crystal  system  method  remark  result
hydroxylated α-cristobalite SiO2(101) (4.9 OH/nm², single silanols)  etch step (*O)SiF3 + ClF3(g) → *OClF2 + SiF4(g) (ClF3 breaking the last Si-O back bond; once the site has reacted with 2 HF), periodic slab with a lateral area of 1.63 nm²  RPBE//r²SCAN+rVV10  r2SCAN+rVV10 missed its lab check on barriers; a higher saddle may lie on the way; a lower path may exist; the saddle covers only a later part of the step  E(TS) − E(adsorbed reactants) 1.62 eV; saddle-point energy relative to the separated-reactant asymptote 1.75 eV; maximum energy increase from any state to any later state along the reaction path, counting desorption 1.75 eV
Si(100)-(2×1), with one Cl on each dimer atom  etch step F(g) → F (on its neighbour Si), with the surface's Si-Si (the named bond) parted (the first reaction of F• near the Si-Si dimer bond of (*Si)2(*SiCl)SiCl), 1.18 nm² cell  r²SCAN+rVV10  this method missed its lab check on barriers; a barrierless path may exist; a lower path may exist; another bond may react more easily; its electronic state is in doubt; semilocal DFT tends to lower or remove radicals' barriers; the etchant has already bound at the start; the saddle may be that of another motion  activation barrier from the start of the path 0.31 eV; saddle-point energy relative to the separated reactants -2.42 eV; overall energy barrier (largest energy rise from any state to any later state) 0.31 eV